| compound | symmetry | theory | V/N [Å^3/atom] |
|---|---|---|---|
| Zn3HgS4 | Pmm2 | Stillinger-Weber (force field) | 21.1 |